the reaction WCl6(g) + 3 chd(g) → W(s) + 3 C6H6(g) + 6 HCl(g), chd: 1,3-cyclohexadiene
functional: rev-vdW-DF2
remark: this method missed its lab check, putting depositions too far uphill
reaction energy (electronic): 0.71 eV
reaction Gibbs energy at 200 °C with all gaseous species at partial pressures of 1 bar: -3.07 eV
reaction Gibbs energy at 300 °C with all gaseous species at partial pressures of 1 bar: -3.74 eV
reaction Gibbs energy at 400 °C with all gaseous species at partial pressures of 1 bar: -4.41 eV